- P_N substitutional defect at the 180° DW on (10-10) in wz-AlN, IDB*-type inversion domain wall (zigzag), defect in the 0 charge state, areal defect density 1/93 Å⁻²: r2SCAN+rVV10 shortest bond distance around P at the energetically preferred domain-wall site 2.18 angstrom, net atomic charge of P from Bader analysis, most stable site at the DW -2.37 e, minimum bond length at P in the domain where the defect is lowest in energy 2.18 angstrom, QB(P), lower-energy domain -2.37 e